First-principles data

compound; space group; case; theory; remark; result; experimental value
tetragonal Ir3InAl2; P4/mmm, tetragonal; point defect Si_In, 1 in 4; PBEsol; doubtful; electronic DOS in a window of about ±0.4 eV centered on the Fermi energy 0.239 states/eV per atom; -
monoclinic NaH2S2O4; C2, monoclinic; point defect Br_S (3-fold site), 1 in 8; DSH; -; "calculated E_gap (HOMO-LUMO) 4.619 eV; total spin moment per cell 1 μ_B; maximum spin magnetic moment on a single atom 0.358 μ_B"; -
tetragonal TlCuMnSe2; I-4m2, tetragonal; -; GAM; not the ground state; maximum spin magnetic moment on a single atom 4.282 μ_B; -
monoclinic ScTiPd3Au4; Cm, monoclinic; -; r2SCAN+rVV10+SOC; doubtful: it includes the strain energy of another functional's geometry; heat of formation -0.61 eV atom⁻¹; -
hexagonal Ti3Ru2Sn3; P-62m, hexagonal; point defect Sn_Ru^{0}, 24-atom cell, from the pure elements; PBEsol; -; E_form 1.36 eV; -
trigonal PtNi3Al6; P3m1, trigonal; (11-20) face, 8.1 Å film; HISS; -; electronic DOS in a window of about ±0.2 eV centered on the Fermi energy 0.292 states/eV per atom; -
tetragonal Fe12CoNiPt2; I4/mmm, tetragonal; -; LDA; doubtful: it includes the strain energy of another functional's geometry; energy of mixing ΔE_mix (reference states: Fe6CoPt and Fe6NiPt, both in space group P4/mmm) 3.229 meV per atom; -
monoclinic Li3HTeO4; P21/m, monoclinic; point defect Li_Te^{0}, 36-atom cell; LDA; -; "total spin moment per cell 2.999 μ_B; maximum spin magnetic moment on a single atom 0.803 μ_B"; -
orthorhombic Pd14BiPbAs4; Cmmm, orthorhombic; -; r2SCAN; doubtful: the cells may differ in a second way, such as a distortion that only some of them made, so their differences needn't come from the stated change; energy of mixing ΔE_mix (reference states: Pd7BiAs2 and Pd7PbAs2, both in space group I4/mmm) 1.025 meV per atom; -
Ti4PtZn; -; thin film exposing the (101) face, about 9 Å thick, with Nb for the outermost Ti; r2SCAN; -; calculated E_gap 0.00 eV; -
rhombohedral germanium telluride; R-3m, rhombohedral; two-dimensional structure, 4 layers; MS1; -; electronic DOS in a window of about ±0.2 eV centered on the Fermi energy 0.046 states/eV per atom; -
tetragonal TiCo2Ni3Al4; P4mm, tetragonal; -; r2SCAN; -; "a 2.832 Å; unit-cell parameter c 14.78 Å"; -
cubic Hf3Zn3N; Fd-3m, cubic; point defect Al_Zn (12-fold site), 1 in 12; MACE-MPA-0 (machine-learned potential); -; ΔE_sub -0.38 eV; -
tetragonal AlB4N5; I-4, tetragonal; point defect Pb_Al, 1 in 4; DSH; -; "calculated largest energy gap near the Fermi level 3.688 eV; calculated E_gap (HOMO-LUMO) 2.095 eV; total spin moment per cell 1 μ_B; maximum spin magnetic moment on a single atom 0.193 μ_B"; -
orthorhombic SrSn2Te3; Pmc21, orthorhombic; -; r2SCAN; -; "calculated largest energy gap near the Fermi level 0.754 eV; calculated E_gap (HOMO-LUMO) 0.754 eV"; -
GeS; P21/m; Pb substituting for Ge, 12.5% Pb; HSE06; -; "calculated largest energy gap near the Fermi level 1.026 eV; calculated E_gap (HOMO-LUMO) 1.026 eV"; undoped GeS (Pnma): band gap = 1.7 eV (approximate value)